First-principles data

compound, system, functional, remark, result
Si_Ru in a Ru(0001)/amorphous Al₂O₃/Ru(0001) structure, "outermost electrode layer at interface 1, site coordinated by 1 O + 9 Ru, 10.5×10¹³ cm⁻²", LAK, one site in one model; not checked against measurements, formation energy with electrons exchanged at the electrode Fermi level and atoms exchanged with silicon and hcp ruthenium -1.55 eV
Cl_O substitution in the TiN(001)/amorphous HfO₂/TiN(001) sandwich, "mixed Hf/Ti site (2 Hf, 1 Ti), 2.4 Å from the electrode's outermost plane at interface 1, 8.6×10¹³ cm⁻²", DFT-PBEsol, one site in one model; includes a wider rearrangement of the stack; not checked against measurements, "formation energy with EF at the electrode Fermi level, relative to Cl₂ and O₂ molecules 4.07 eV"
Mg_Hf in the a-HfO₂/a-SiO₂ stack between TiN(001) contacts with 1.7 excess O per nm², "at interface 1 (electrode/amorphous HfO₂), 2.5 Å from the electrode's outer plane, bonded to 1 N and 6 O, 8.6×10¹³ per cm²", DFT-HSE06, one site in one model; a hybrid's energy for a metal is a doubtful reference; not checked against measurements, "formation energy at the electrode Fermi level, referenced to hcp Mg and hcp Hf 1.03 eV"